Computed values

compound  space group  system  functional  remark  result
monoclinic CaCrF5  C2/m  Ni_Cr (site 1 of 2), 1 in 4  WC  doubtful: the k-points may have missed a band edge, or a crossing of bands  computed E_gap (HOMO-LUMO) 0.019 eV
orthorhombic Cu2MnGeTe4  Fmm2  -  r2SCAN meta-GGA  -  cell length a 8.636 Å; unit-cell edge length b 8.638 Å; unit-cell parameter c 11.95 Å; ρ_calc 5.699 g/cc; mean nearest-neighbour distance 2.597 Å; Mn–neighbour distance averaged over the 4 closest atoms 2.737 Å
rhombohedral ordered PdGa0.25Al0.75  R3  neutral v_Ga, 32-atom cell  HSE06 hybrid DFT  -  N(E) within ~0.4 eV of EF 0.303 states/eV per atom
LaZrTaN3  P21/m  C substituting for N (4-fold site), 1 in 12  r2SCAN+SOC  -  N(E) within ~0.4 eV of EF 0.327 states/eV per atom
Pd2PtGe2  Cmc21  (010) surface, 20.4 Å film  vdW-DF-cx  -  E_vac − EF 4.49 eV
trigonal InSiTe3  P-31m  W_Te, 1 in 18  HSE06 hybrid DFT  doubtful: the moment doesn't fit the electron count, so bands are partly filled on this k-mesh  computed E_gap (HOMO-LUMO) 0.000 eV; cell spin magnetic moment 1 μ_B; largest local spin magnetic moment μ_spin 0.931 μ_B
orthorhombic La4Ni3CO7  Cmme  close pair  PBEsol+DMFT  -  largest screened d-shell local moment in the paramagnetic phase 0.655 μ_B; largest instantaneous d-shell magnetic moment 1.126 μ_B
monoclinic In6P5As  Pm  Se_As, 1 in 4  DFT (PBEsol)  doubtful  energy of substitution -0.16 eV